Computed values

[r2SCAN] AlCa3N3 in P2_1/c, monoclinic: κ_lat along the a axis at room temperature from the phonon Boltzmann equation in r2SCAN = 3.39 W/(m·K), κ_lat,b (300 K, BTE, r2SCAN) = 3.20 W/(m·K), lattice contribution to the c-axis thermal conductivity at room temperature from Boltzmann transport theory at the r2SCAN level = 3.47 W/(m·K), mean free path above which phonons carry half of the heat at room temperature (Boltzmann transport, r²SCAN) = 23.3 nm, r2SCAN-BTE orientationally averaged lattice thermal conductivity at room temperature in the isotopically pure limit = 3.36 W/(m·K), fractional four-phonon contribution to the inverse lifetime of heat-carrying phonons at room temperature from Boltzmann transport theory at the r2SCAN level = 9.3 %
[r2SCAN+rVV10] ordered MgSe0.5S0.5 in P-4m2, tetragonal: κ_lat along the a axis at room temperature from the phonon Boltzmann equation in r2SCAN = 21.15 W/(m·K), κ_lat,b (300 K, BTE, r2SCAN) = 21.15 W/(m·K), lattice contribution to the c-axis thermal conductivity at room temperature from Boltzmann transport theory at the r2SCAN level = 16.52 W/(m·K), mean free path above which phonons carry half of the heat at room temperature (Boltzmann transport, r²SCAN) = 95.6 nm, r2SCAN-BTE orientationally averaged lattice thermal conductivity at room temperature in the isotopically pure limit = 20.99 W/(m·K), fractional four-phonon contribution to the inverse lifetime of heat-carrying phonons at room temperature from Boltzmann transport theory at the r2SCAN level = 11.1 %